{"compound": "HfF4 (100) surface", "system": "reaction Hf(THF)2* + 4 F* → Hf vacancy + HfF4(THF)2(g) at a top Hf atom (originally bonded to 6 F), cell area 1.52 nm²", "method": "RPBE//r2SCAN+rVV10", "remark": "not checked against measurements", "energy change on desorption of the etch product [eV]": -0.07}